Calculated properties

crystal, space group, functional, remark, result
InAlP2, P-4m2, derived from a search for surface states (r2SCAN), may differ on a face or cut of like energy, surface-to-bulk band gap ratio (semilocal DFT) 65 %
Ni2CoO6, "Pnnm, #58", r2SCAN, -, computed band gap 0.00 eV
CsTi2TaS6, "P-62m, #189", r2SCAN, -, net magnetization 0.01 μB per atom
HfCu2 (10-11), "P6/mmm, #191", r2SCAN, -, WF 4.22 eV
CsC4, R-3m, r2SCAN+rVV10, -, net magnetization 0.00 μB per atom
InAlO3, "C2/m, #12", r2SCAN, -, V/N 11.8 Å³ per atom
cubic copper(I) selenide, "Fm-3m, #225", "a search for other structures (r2SCAN, from learned potentials' guesses)", -, ΔE from this crystal to the lowest-energy alternative found by structure search -90 meV atom⁻¹
calcium thorium phosphate (CaTh(PO4)2), "Pnma, #62", HSE06, -, computed direct band gap 7.12 eV
SrMnO3, C2221, HSE06, -, formation enthalpy -2.31 eV per atom
Hf2SiN4, "Fd-3m, #227", PBEsol, -, shear modulus 142 GPa; modulus of elasticity 356 GPa
YMoS3, "R-3, #148", r2SCAN, -, net magnetization 0.00 μB per atom
CuSbS, "Pnma, #62", r2SCAN, -, shear modulus 27 GPa; modulus of elasticity 70 GPa
Cs3BiO (20-1), "Cm, #8", r2SCAN+rVV10, may be polar, specific surface energy 0.22 J m-2
KSc3Ta2W2O16, "P2/c, #13", r2SCAN, -, shear modulus 52 GPa; modulus of elasticity 135 GPa
Tl(IO3)(SeO4), "P1, #1", the RPA on formation and cohesion (on r2SCAN's orbitals), -, E_coh (RPA) 2.86 eV per atom
Li6MgTe4, "P4_2/nmc, #137", HSE06, -, computed direct band gap 3.34 eV